gaseous CrBr3, name: chromium tribromide; binary-encounter-Bethe (BEB) theory on Hartree-Fock orbitals with an ωB97M-V threshold (remark: not checked against measurements; its ionization threshold is unsure; Hartree-Fock's electronic state may differ from DFT's); maximum total EI cross section 14.1 Å²; E(σ_max) for electron-impact ionization 66 eV
gaseous RuF4, name: ruthenium tetrafluoride; binary-encounter-Bethe (BEB) theory on Hartree-Fock orbitals with an ωB97M-V threshold (remark: not checked against measurements; Hartree-Fock's electronic state may differ from DFT's); maximum total EI cross section 7.64 Å²; E(σ_max) for electron-impact ionization 122 eV
gaseous SiH(NHMe), name: hydrido(methylamido)silicon; binary-encounter-Bethe (BEB) theory on Hartree-Fock orbitals with an ωB97M-V threshold (remark: not checked against measurements); maximum total EI cross section 9.10 Å²; E(σ_max) for electron-impact ionization 66 eV
gaseous IrH2, name: iridium dihydride; binary-encounter-Bethe (BEB) theory on Hartree-Fock orbitals with an ωB97M-V threshold (remark: not checked against measurements; Hartree-Fock's electronic state may differ from DFT's); maximum total EI cross section 7.87 Å²; E(σ_max) for electron-impact ionization 67 eV